Compound & Symmetry & Theory & Remark & net magnetization [Bohr magnetons per atom] \\
\hline
tetragonal RhPd₂ & I4/mmm, tetragonal & r²SCAN & the magnetic order is undecided & 0.28 \\
trigonal ThFe₄Si & P3m1, trigonal & r²SCAN & - & 0.00 \\
triclinic LaNbSe₄ & P1̄, triclinic & r2SCAN+rVV10 & - & 0.00 \\
AgCu2AsO4 & P-42c & r2SCAN+rVV10 & - & 0.00 \\
trigonal Sm₂PdGeRu₂O₁₂ & P312, trigonal & r2SCAN+rVV10 & 4f moments left out & 0.00 \\
orthorhombic Ti₂NbAl & Cmcm, orthorhombic & r²SCAN & - & 0.00 \\
tetragonal La₂NbAg & P4/nmm, tetragonal & r²SCAN & the magnetic order is undecided & 0.34 \\
tetragonal Ba₂VO₄ & I4/mmm, tetragonal & r2SCAN+U & - & 0.00 \\
PdZrO3 & P21 & r²SCAN & - & 0.00 \\
LiNiVO4 & C2/c & r2SCAN+U & - & 0.00 \\
triclinic BaY₂Mg₂C₃ & P1̄, triclinic & r²SCAN & - & 0.00 \\
monoclinic Sr₈Ru₄WTeO₂₄ & C2/m, monoclinic & r²SCAN & - & 0.00 \\
orthorhombic Zn₄PF₅ & Cmcm, orthorhombic & r2SCAN+rVV10 & - & 0.00 \\
trigonal IrCuSi₂ & P3̄m1, trigonal & r²SCAN & - & 0.00 \\
tetragonal Ca₂LuY₂Co₅C₅ & P4̄m2, tetragonal & r²SCAN & - & 0.00 \\
ArSe2 & R-3 & r2SCAN+rVV10 & - & 0.00 \\
Ta4V13Cr3B16 & I4/m & r²SCAN & - & 0.00 \\
triclinic CaPd₅C₃ & P1, triclinic & r²SCAN & the magnetic order is undecided & 0.02 \\
orthorhombic Al₂TiO₅ & Pnna, orthorhombic & r²SCAN & - & 0.00 \\
orthorhombic SrMg₅Ge₃ & Pnma, orthorhombic & r²SCAN & - & 0.00 \\
orthorhombic Zr₃PtB₃ & Cmcm, orthorhombic & r²SCAN & - & 0.00 \\
monoclinic K₃CuSb₂ & P2₁/c, monoclinic & r²SCAN & - & 0.00 \\
triclinic AuScTe₃ & P1̄, triclinic & r2SCAN+rVV10 & - & 0.00 \\
monoclinic Mn₂SnSiO₆ & P2₁/c, monoclinic & r2SCAN+U+rVV10 & - & 0.00 \\
monoclinic AgVF₅ & C2/c, monoclinic & r2SCAN+U & the magnetic order is undecided & 0.00 \\
orthorhombic IrO₃ & Cmcm, orthorhombic & r2SCAN+rVV10 & the magnetic order is undecided & 0.00 \\
cubic BaO & P4̄3m, cubic & r²SCAN & - & 0.00 \\
Ag4CoS3 & P21/c & r2SCAN+rVV10 & - & 0.00 \\
monoclinic Ag₂ZnSnS₃ & Cc, monoclinic & r2SCAN+rVV10 & - & 0.00 \\
tetragonal V₂CuSn & P4₂/mmc, tetragonal & r²SCAN & - & 0.00 \\
triclinic CuV₃Se₆ & P1̄, triclinic & r²SCAN & - & 0.41 \\
monoclinic MnSnVO₆ & P2/c, monoclinic & HSE06+D3 & the magnetic order is undecided & 0.11 \\